Calculated properties

[DFT-HSE06] 4H-SiC(11-20) with an overlayer of SiO2, Si atom (bonded to 1 H at 1.46 Å, 2 O at 1.63 to 1.64 Å and 1 C at 1.88 Å; 1.7 Å from the defect's centre; 0.7 Å into the amorphous SiO2 from the interface) at an O vacancy (charge +2; 1.7 Å into the amorphous SiO2 from the interface) in a stack (remark: one small model of the interface; a bond of the stack has broken): q_Si (IAO, ground state) = 1.36 e
[DFT-HSE06] SiO2 on (110) silicon, Si atom (bonded to 1 H at 1.51 Å, 1 O at 1.68 Å and 2 Si at 2.32 to 2.35 Å; bonded to the added H; 0.3 Å into the Si from the interface) at interstitial H (charge -1; 1.1 Å into the amorphous SiO2 from the interface) in a stack (remark: one small model of the interface): q_Si (IAO, ground state) = 0.52 e
[DFT-HSE06] o-Hf0.5Zr0.5O2(100)/a-SiO2 heterostructure, Si atom (bonded to 3 O at 1.63 to 1.65 Å and 1 Si at 2.39 Å; 1.4 Å from the defect's centre; 4.1 Å into the amorphous SiO2 from the interface) at an O vacancy (charge 0; 3.0 Å into the amorphous SiO2 from the interface) in a stack (remark: one small model of the interface; the alloy is an ordered stand-in): q_Si (IAO, ground state) = 1.42 e
[DFT-HSE06] GaN capped with SiO2 on its polar surfaces, Si atom (bonded to 3 O at 1.60 to 1.97 Å and 1 Si at 2.39 Å; 0.9 Å from the defect's centre; 2.0 Å into the amorphous SiO2 from the interface at the N face (000-1) of GaN) at an O vacancy (charge 0; 2.7 Å into the amorphous SiO2 from the interface at the N face (000-1) of GaN) in a stack (remark: one small model of the interface): q_Si (IAO, ground state) = 1.34 e